Crystal & Space group & Theory & Atomic volume [Å³ per atom] \\
\hline
HgPbO3 & R3c & MACE-MPA-0 (machine-learned potential) & 15 \\